Computed values

| compound | space group | case | theory | electronic density of states near the Fermi level (within about 0.4 eV) [states/eV per atom] |
|---|---|---|---|---|
| trigonal TiNi2Si6 | P-3m1, No. 164 | neutral V_Si (next to 1 Ni, 3 Si and 3 Ti), supercell size: 36 atoms | r2SCAN | 0.298 |